{"formula": "CeNa2S3", "sg": "C2/m, no. 12", "xc": "r²SCAN", "electron density of states mass [m_e]": 27, "effective density of conduction states at 300 K [per cm³]": 3.5e+21, "distance to the next conduction band [eV]": 0.00, "hole mass [m_e]": 4.3, "hole density of states mass [m_e]": 12, "effective density of valence states at 300 K [per cm³]": 1e+21}